Simulation summary

At the r2SCAN level, Sr5V3O12(O2) [P63/m, No. 176] shows a formation enthalpy of -2.9 eV per atom.
According to r2SCAN, Hf3C2N [Immm] has a formation enthalpy of -1.4 eV per atom.
At the r2SCAN level, K3BiO4 [P-1, No. 2] shows a formation enthalpy of -1.4 eV per atom.
According to r2SCAN, SrMoO4 [P21/c, No. 14] has a formation enthalpy of -2.7 eV per atom. Experimentally, SrMoO4 (I41/a) has a formation enthalpy of -2.6966 eV/atom (298 K).
According to r2SCAN, Zr6C5O [C2/m, No. 12] has a formation enthalpy of -1.4 eV per atom.
At the r2SCAN+U level, PbFe2(AsO4)2(OH)2 [C2/m] shows a formation enthalpy of -1.5 eV per atom.
At the r2SCAN+rVV10 level, TlAuCl4 [C2/c, No. 15] shows a formation enthalpy of -0.8 eV per atom.
At the r2SCAN+U level, La2NiMnO6 [P21/c] shows a formation enthalpy of -2.8 eV per atom.
According to r2SCAN, Sc2O2(SeO3) [P21/c] has a formation enthalpy of -2.8 eV per atom.
At the r2SCAN level, MgB7 [Imma, No. 74] shows a formation enthalpy of -0.2 eV per atom.
According to r2SCAN, Sc4ZrN5 [Immm, No. 71] has a formation enthalpy of -2.2 eV per atom.
At the r2SCAN level, RuB [P-6m2] shows a formation enthalpy of -0.4 eV per atom.